Simulation summary

| Crystal | Space group | Functional | Remark | Mixing enthalpy with respect to R32 GaAlO3 and R32 GaInO3 [meV per atom] |
|---|---|---|---|---|
| Al1 Ga2 In1 O6 | R3 | GGA-PBE | doubtful: it includes the strain energy of another functional's geometry | 3.944 |